When rhombohedral Li3S8TiY3 (R-3m, No. 166) is calculated with r2SCAN meta-GGA, the calculated band gap is 1.4 eV. When tetragonal GeNi3 (I4/mmm, No. 139) is calculated with r2SCAN meta-GGA, the elastic tensor component C11 is 283 GPa, the elastic tensor component C12 is 169 GPa, the elastic tensor component C13 is 190 GPa, the elastic tensor component C33 is 267 GPa, the elastic tensor component C44 is 105 GPa and the elastic tensor component C66 is 92.5 GPa. We ran r2SCAN meta-GGA on orthorhombic Mo15W (Cmmm, No. 65) and found that its perceptual lightness L* is 81, its a* value is 0.00, its yellowness (b*) is -1 and its chroma (C*_ab) is 1. We ran r2SCAN+rVV10 on rhombohedral CdCl6Rb4 (R-3c, No. 167) and found that its closest Cd–Cl contact distance is 2.66 Å and its closest Rb–Cl contact distance is 3.19 Å. When hexagonal AlLa2Ru3 (P63/mmc, No. 194) is calculated with r2SCAN meta-GGA, the closest Ru–Al contact distance is 2.70 Å and the nearest-neighbour La–La distance is 3.11 Å. When monoclinic Br6NiSr2 (P21/c, No. 14) is calculated with r2SCAN+U+rVV10, the hole effective mass at 3° from the c* axis is 3.2 m0 and the hole effective mass at 3° from the a axis is 32 m0. We ran r2SCAN+rVV10 shifted to the HSE06 gap on triclinic (C4H4N2)(C2I2F4) (P-1, No. 2) and found that its long-wavelength limit of the optical refractive index n_∞ is 1.78, its high-frequency dielectric constant ε_∞ is 3.17, its refractive index at a wavelength of 589 nm is 1.82, its double refraction at long wavelengths is 0.445, its birefringence at a wavelength of 589 nm is 0.501 and its constringence is 24. When tetragonal B2Nb5P (I4/mcm, No. 140) is calculated with r2SCAN meta-GGA, the DOS at E_F is 0.21 per eV per atom. We ran r2SCAN meta-GGA on half-Heusler AuErSn and found that its average QTAIM charge of Er is 1.69 e, its average QTAIM charge of Au is -1.55 e and its average QTAIM charge of Sn is -0.14 e. We ran r2SCAN meta-GGA on tetragonal AlCCrFe2 (P4/mmm, No. 123) and found that its product of resistivity and electron mean free path along the least favourable axis is 20.5 ×10⁻¹⁶ Ω m² and its spin polarization P of the electric current is -16 %. We ran r2SCAN meta-GGA on tetragonal GdNaO4Ti (P4/nmm, No. 129) and found that its n(Gd 5d) per atom summed over filled states is 1.2, its mean energy of the filled gadolinium 5d states measured from the valence band edge is -2.21 eV, its n(Gd 4f) per atom summed over filled states is 7.1, its mean energy of the filled gadolinium 4f states measured from the valence band edge is -2.31 eV, its n(Ti 3d) per atom summed over filled states is 2.0 and its mean energy of the filled titanium 3d states measured from the valence band edge is -3.19 eV. We ran r2SCAN meta-GGA on YScMgCo (P4mm) and found that its unscreened plasma energy of the conduction electrons is 3.33 eV, its lowest unscreened intraband plasma energy over electric-field directions is 2.42 eV, its energy of the lowest-lying plasmon is 12.38 eV, its solar energy absorption of an opaque layer is 45 %, its daylight transmittance of a 10 nm film is 26 % and its hyperbolic bandwidth is 0.00 eV.